DFT results

CdGa2SiO6 in P-3m1, No. 164, neutral antisite cadmium on the gallium sublattice, 40-atom cell, from the pure elements by r²SCAN -> energy of formation 4.20 eV
Sr2Ir5Ge4 in Fmmm, No. 69, neutral strontium vacancy, 33-atom cell, from the pure elements by HSE (remark: doubtful: it includes the strain energy of another functional's geometry) -> energy of formation 3.47 eV
Hf5CuSb3 in P63/mcm, No. 193, neutral antisite hafnium on the copper sublattice, 36-atom cell, from the pure elements by PET-OMat-S (machine-learned potential) -> energy of formation 2.57 eV
TiNi2Ga in P4/mmm, No. 123, neutral titanium vacancy, 32-atom cell, from the pure elements by SevenNet-l3i5 (machine-learned potential) -> energy of formation 2.08 eV
Ba2Ca2PBiO in I4mm, No. 107, neutral calcium interstitial, 35-atom cell, from the pure elements by PET-OMat-S (machine-learned potential) -> energy of formation 2.06 eV
TaMo15 in Pm-3m, No. 221, neutral molybdenum vacancy (site 2 of 4), 32-atom cell, Ta-rich by HSE (remark: doubtful: it includes the strain energy of another functional's geometry) -> energy of formation 3.96 eV
CoPt5 in Amm2, No. 38, neutral platinum vacancy (site 1 of 5), 36-atom cell, Co-rich by PET-OMat-S (machine-learned potential) -> energy of formation 0.90 eV
Ba2Sr3InGa5 in P-6m2, neutral Ga vacancy (3-fold site), 33-atom cell, from the pure elements by GGA-PBEsol -> energy of formation 1.40 eV
Ga9NAs8 in P31m, No. 157, neutral gallium vacancy (site 4 of 4), 36-atom cell, from the pure elements by r²SCAN (remark: doubtful) -> energy of formation 3.24 eV
MnPdO4 in P21/c, neutral O vacancy (next to 2 Mn and 1 Pd), 36-atom cell, from the pure elements by r2SCAN+rVV10 (remark: doubtful: it includes the strain energy of another functional's geometry) -> energy of formation 2.40 eV
YMnSi in Pnma, No. 62, neutral yttrium vacancy, 24-atom cell, from the pure elements by GGA-PBEsol -> energy of formation 3.73 eV
MgCdZn4S6 in P3m1, neutral H interstitial, 36-atom cell, from the pure elements by GGA-PBEsol -> energy of formation 2.10 eV
CaLaAuSn in F-43m, No. 216, neutral antisite calcium on the tin sublattice, 32-atom cell, from the pure elements by MS1 (remark: doubtful: it includes the strain energy of another functional's geometry) -> energy of formation 1.91 eV
Au3Sb2 in P21/c, No. 14, neutral antimony interstitial, 30-atom cell, Sb-rich by WC (remark: doubtful: it includes the strain energy of another functional's geometry) -> energy of formation -1.17 eV
La2PdZn4Ga3 in P-4m2, No. 115, neutral lanthanum vacancy, 30-atom cell, from the pure elements by HSE (remark: doubtful: it includes the strain energy of another functional's geometry) -> energy of formation 4.27 eV
ZrTa2MoS8 in Pmm2, No. 25, neutral tantalum vacancy (site 2 of 2), 24-atom cell, from the pure elements by rVV10 (remark: doubtful: the cell, or its vacuum, may be too small for this result) -> energy of formation 5.58 eV